Within r2SCAN, a neutral Ca vacancy (site 3 of 3) in monoclinic Ba5Sr2Ca5 in C2/m, no. 12 (36-atom simulation cell, with respect to the elemental phases) is found to have a formation energy of 0.87 eV.
Within PET-OMat-S (machine-learned potential), a neutral Sr antisite on the Mg site (next to 8 Mg and 2 Pt) in triclinic SrMg11Pt in P-1, no. 2 (26-atom simulation cell, with respect to the elemental phases) is found to have a formation energy of 1.31 eV.
A neutral Pt vacancy (next to 1 As, 7 Cu and 4 Pt) in Pt6Cu5As in Immm (36-atom cell, from the pure elements) was studied in LDA (remark: doubtful: it includes the strain energy of another functional's geometry), where its formation energy equals 2.02 eV.
Within HSE06, neutral O at an interstitial site in hexagonal YRh3Cu2 in P6/mmm, no. 191 (36-atom simulation cell, with respect to the elemental phases) (remark: doubtful: it includes the strain energy of another functional's geometry) is found to have a formation energy of -1.81 eV.
The neutral La self-interstitial in tetragonal La4Pt in I4/m, no. 87 (Pt-rich environment, 25 atoms per supercell) was studied in r2SCAN, where its formation energy equals 0.85 eV.
A neutral Cl vacancy (site 2 of 3) in RbCuCl3 in C2/c (40-atom cell, from the pure elements) was studied in HSE06 (remark: doubtful: it includes the strain energy of another functional's geometry), where its formation energy equals 1.55 eV.
Within HSE06, the neutral Sc self-interstitial in hexagonal ScCuIn in P6_3/mmc, no. 194 (36-atom simulation cell, with respect to the elemental phases) (remark: doubtful: it includes the strain energy of another functional's geometry) is found to have a formation energy of 1.60 eV.
A neutral Bi vacancy (next to 3 Au and 3 Cu) in trigonal AuCu3Sn2Bi2 in P3m1, no. 156 (32-atom simulation cell, with respect to the elemental phases) was studied in r2SCAN, where its formation energy equals 0.90 eV.